Q: What does DFT (r2SCAN) give for Ti12AuGa3 [Pmmm] (remark: metallic, and in good metals electrons carry most of the heat)?
A: The ratio of bulk to shear moduli (K/G) is 1.61, the longitudinal elastic wave velocity (v_l) is 5.97 km s⁻¹, the transverse sound velocity is 3.48 km s⁻¹, the average sound speed v_avg is 3.86 km s⁻¹, the θ_D is 454 K and the minimum lattice thermal conductivity is 1.1 W m-1 K-1.

Q: What does DFT (r2SCAN) give for Sc5Co2Pt [I4/mcm]?
A: The Co–Co nearest-neighbor distance is 2.17 Å, the d_NN(Sc–Co) is 2.67 Å and the d_NN(Sc–Pt) is 2.85 Å.

Task: estimate the DFT (r2SCAN) result for tetragonal Sc-Hf-Co compound ScHf2Co3 [P4/mmm].
Answer: absolute value of the spin moment μ_S at the Sc site (SOC included) 0.27 μ_B, absolute value of the spin moment μ_S at the Hf site (SOC included) 0.22 μ_B, absolute value of the spin moment μ_S at the Co site (SOC included) 1.30 μ_B and spin contribution to the total magnetic moment with SOC 2.12 μB per formula unit

Q: What does r²SCAN+U give for orthorhombic FrCoPO4 [Pna21]?
A: The P-site V_zz is 0.39 ×10²¹ V/m² and the quadrupole asymmetry parameter for phosphorus is 0.35.